DFT results

[r²SCAN+rVV10] glassy Si₃₆C₆₄ (at.%, ρ = 2.861 g/cm³) (remark: a learned potential made the glass): Young's modulus = 300 GPa, mean bond length = 1.808 Å, ΔE_form = 0.404 eV per atom, pressure = 0.61 GPa
[HSE06 hybrid DFT] glassy (La₂O₃)₀.₅₇₅(Al₂O₃)₀.₁₉₅(SiO₂)₀.₂₃ (remark: a learned potential made the glass): calculated band gap Eg including band-tail states = 5.18 eV
[r²SCAN with HSE06's shift] glassy Al₀.₆Si₀.₂₇Ca₀.₁₃O₀.₆₄₃N₀.₆₁₈ (remark: a learned potential made the glass): calculated Tauc optical gap = 4.53 eV, refractive index at a wavelength of 633 nm = 1.862
[r2SCAN meta-GGA] glassy (ZrO₂)₀.₆₁(SiO₂)₀.₃₉ (remark: a learned potential made the glass): DC dielectric constant = 14.3
[r2SCAN meta-GGA] amorphous Si36As28Se36 (remark: a learned potential made the glass): DC dielectric constant = 8.78
[r2SCAN meta-GGA] amorphous Ge48Se52 (remark: a learned potential made the glass): DC dielectric constant = 19.1
[r2SCAN meta-GGA] amorphous Ge44Se33S23 (remark: a learned potential made the glass): DC dielectric constant = 14.3
[r²SCAN with HSE06's shift] amorphous Si28Ge22Se50 (remark: a learned potential made the glass): refractive index at a wavelength of 1550 nm = 2.714
[r2SCAN meta-GGA] glassy Ge₂₃As₁₈Sb₁₈Se₄₁ (at.%) (remark: a learned potential made the glass): DC dielectric constant = 17.8
[r2SCAN meta-GGA] a-Sn24Zn14.1O62 (remark: a learned potential made the glass): DC dielectric constant = 14.5
[r²SCAN with HSE06's shift] amorphous Zr61Y24Hf15 oxide (remark: a learned potential made the glass): calculated Tauc optical gap = 5.15 eV, refractive index at a wavelength of 633 nm = 2.126
[r²SCAN+rVV10] amorphous Si70Ca24Al6 oxynitride with 68% N (remark: a learned potential made the glass): density = 2.880 g cm⁻³, Young's modulus = 150 GPa, average cation coordination number = 4.47, mean bond length = 1.975 Å, ΔE_form = -1.80 eV per atom
[r²SCAN+rVV10] glassy (ZrO₂)₀.₆₀₂(Al₂O₃)₀.₂₀₅(HfO₂)₀.₁₉₃ (remark: a learned potential made the glass): density = 5.643 g cm⁻³, Young's modulus = 151 GPa, average cation coordination number = 5.97, mean bond length = 2.045 Å, ΔE_form = -3.55 eV per atom
[r²SCAN+rVV10] glassy (In₂O₃)₀.₅₅₅(Al₂O₃)₀.₂₆₄(SnO₂)₀.₁₈₂ (remark: a learned potential made the glass): density = 5.911 g cm⁻³, Young's modulus = 120 GPa, average cation coordination number = 5.29, mean bond length = 2.057 Å, ΔE_form = -2.19 eV per atom
[r²SCAN+rVV10] glassy (Al₂O₃)₀.₂₄₆(La₂O₃)₀.₂₀₃(SiO₂)₀.₃₇₇(HfO₂)₀.₁₇₄ (remark: a learned potential made the glass): density = 4.765 g cm⁻³, Young's modulus = 91.9 GPa, average cation coordination number = 5.25, mean bond length = 2.086 Å, ΔE_form = -3.39 eV per atom
[r²SCAN+rVV10] glassy Si₀.₈₃Zr₀.₁₇O₀.₂₅₅N₁.₁₆₃ (remark: a learned potential made the glass): density = 3.457 g cm⁻³, Young's modulus = 202 GPa, average cation coordination number = 4.31, mean bond length = 1.827 Å, ΔE_form = -1.50 eV per atom